According to r²SCAN+SOC, Sr2AgAuO4 (space group C2/m) has a spin splitting of the valence band of 0.00 meV, a linear spin-splitting coefficient for holes of 0.00 eV Å, a spin splitting of the conduction band of 0.00 meV and a spin-splitting coefficient α for conduction electrons of 0.00 eV Å. According to r²SCAN+SOC, C4H6AgN3O3S (space group P-1) has a spin splitting of the valence band of 0.00 meV, a linear spin-splitting coefficient for holes of 0.00 eV Å, a spin splitting of the conduction band of 0.00 meV and a spin-splitting coefficient α for conduction electrons of 0.00 eV Å.